| formula | case | method | remark | lower limit of the base-10 logarithm of the rate of uptake on TiSi2(001) relative to that on SiO2 at 150 °C | lower limit of the base-10 logarithm of the rate of uptake on TiSi2(001) relative to that on SiO2 at 250 °C | lower limit of the base-10 logarithm of the rate of uptake on TiSi2(001) relative to that on SiO2 at 350 °C | upper end of the estimated range of log10 of the TiSi2(001)-to-SiO2 uptake rate ratio at 150 °C | upper end of the estimated range of log10 of the TiSi2(001)-to-SiO2 uptake rate ratio at 250 °C | upper end of the estimated range of log10 of the TiSi2(001)-to-SiO2 uptake rate ratio at 350 °C |
|---|---|---|---|---|---|---|---|---|---|
| adsorbate-free C54-TiSi2(001) with respect to amorphous SiO2 with 4.1 surface OH groups/nm² | initial uptake of HfCl4 after the inhibitor ethanol (100 Pa; a layer with a one-molecule gap in each cell wherever it stays), precursor supplied at 10 Pa | transition-state theory on r2SCAN+rVV10 (no better than guessing on published processes) | this method missed its lab check on sticking probabilities; first steps on ideal surfaces, not a film's selectivity; one patch of a glass that a learned potential made; the limits are for a further step that takes 1 s or no time; the slab has a lower form; this approach missed its lab check on selectivity; uptake on TiSi2(001) is rough | -4.4 | -7.0 | -8.6 | 0.0 | 0.0 | 0.0 |